1. GeO₂/Ge(001) interface, Ge atom (bonded to 1 O at 1.79 Å and 3 Ge at 2.44 to 2.67 Å; 1.6 Å from the defect's centre; 1.5 Å into the Ge from the interface) at an O vacancy (charge 0; 0.9 Å into the Ge from the interface) in a stack: r2SCAN ΔSCF on HSE06 geometries (remark: atoms' shifts narrowly missed their lab check; one small model of the interface) Ge 2p core-level shift relative to the mean binding energy inside defect-free Ge 0.45 eV
2. diamond-cubic Ge in Fd-3m, Pd on Ge's site, at the measured lattice, charge -2, atom: Ge with 1 Pd at 2.37 Å and 3 Ge at 2.42 to 2.49 Å, 2.4 Å from the defect: PBEsol ΔSCF on r2SCAN geometries (remark: such values missed their lab check; the ground state's spin is unsure; one k-point can split like atoms by about 0.3 eV; less sure, as charge may have moved towards the hole) Ge 2p XPS chemical shift relative to the defect-free host -0.64 eV